PBE predicts that a two-dimensional crystal of tin(II) oxide (SnO) (with the lattice vectors of PbO) (remark: doubtful) has a direction-averaged hole mass mh (harmonic mean) of 1.971 m₀.
GLLB-SC predicts that a two-dimensional crystal of SnPtS2Se2 (uniaxially strained in-plane by +2%, normal to a shortest lattice vector) has a direction-averaged hole mass mh (harmonic mean) of 0.449 m₀.